First-principles data

With r2SCAN, we obtain for monoclinic Sr-Au-Zn compound SrAu₂Zn₃ [C2/m] a strontium 4d density of states at the Fermi energy per eV per strontium atom of 0.46, a gold 5d density of states at the Fermi energy per eV per gold atom of 0.050 and a zinc 3d density of states at the Fermi energy per eV per zinc atom of 0.005.